DFT results

[HSE06+D3(BJ)] Lu2Br5 [P21/m], -3% uniaxial strain along [010]: theoretical band gap Eg = 0.00 eV
[r²SCAN] cubic Ni₂GeS₄ [Fd-3m]: theoretical band gap Eg = 0.00 eV
[PBEsol] ZrCo6Ge4Si2 [P-6m2], +3% biaxial strain in the (0001) plane: theoretical band gap Eg = 0.00 eV
[HSE06@PBE] orthorhombic ordered CdSe₀.₂₅Te₀.₂₅S₀.₅ [Amm2], +1.6% biaxial strain in the (100) plane, other dimensions held: theoretical band gap Eg = 0.93 eV
[HISS] Mo4Cu3 [Fmmm] (remark: doubtful: it relaxed to a cell whose proportions differ from the given one's by over 8%): theoretical band gap Eg = 0.00 eV
[HSEsol] FeCl₃, atomically thin sheet (remark: not the ground state): theoretical band gap Eg = 2.71 eV
[HSE06] tetragonal PdNi₂In [I-4m2]: theoretical band gap Eg = 0.00 eV
[TASK] trigonal Sn₂PtS₆ [P-3m1]: theoretical band gap Eg = 1.44 eV
[HSE06] Gd3Se2F4 [I4/mmm]: theoretical band gap Eg = 0.00 eV
[SG4] trigonal In₃Ga₃P₂As₄ [P3m1], +2.4% biaxial strain in the (11-20) plane: theoretical band gap Eg = 0.00 eV
[r²SCAN] tetragonal Bi₂AsSeCl [I-4m2], at 0.5 GPa: theoretical band gap Eg = 0.00 eV
[HSE06] Ni5CuIn9 [P31m]: theoretical band gap Eg = 0.00 eV
[HSE06] tetragonal ordered In₀.₂Ga₀.₈P₀.₂Sb₀.₈ [I-4]: theoretical band gap Eg = 0.86 eV
[r²SCAN] tetragonal RuPtCoAl₃ [P4mm], +3% biaxial strain in the (001) plane, other dimensions held: theoretical band gap Eg = 0.00 eV
[HSE06] Pr2Fe2O3Se2 [I4/mmm], -3% biaxial strain in the (001) plane (remark: doubtful): theoretical band gap Eg = 0.67 eV
[PBEsol] rhombohedral CdTl₄P₄Se [R3m], +3.6% uniaxial strain along [1-100]: theoretical band gap Eg = 0.00 eV
[BEEF-vdW] Ti3NbMn4 [Pmmm]: theoretical band gap Eg = 0.00 eV
[r²SCAN] triclinic CuAlSSe [P1], P1 order with 58% unlike pairs: theoretical band gap Eg = 1.86 eV
[HSE06+D3] triclinic Ge₁₀H₁₆O₅ [P1], at 2 GPa: theoretical band gap Eg = 4.00 eV
[HSE12] MnRhCoSi [F-43m], -3% biaxial strain in the (001) plane, other dimensions held: theoretical band gap Eg = 0.00 eV
[PBEsol] orthorhombic CaSe₂ [Pnnm]: theoretical band gap Eg = 1.42 eV
[TM] monoclinic ordered Ta₂In₀.₅Ga₀.₅ [C2/m]: theoretical band gap Eg = 0.00 eV
[PBEsol] rhombohedral ordered Hg₀.₄Mg₀.₆S₀.₂Se₀.₈ [R3m], +1.6% uniaxial strain along [0001] (remark: doubtful: the gap is so narrow that the bands may be crossed or inverted): theoretical band gap Eg = 0.12 eV
[AM05] trigonal PdPt₆Sn₄ [P3m1]: theoretical band gap Eg = 0.00 eV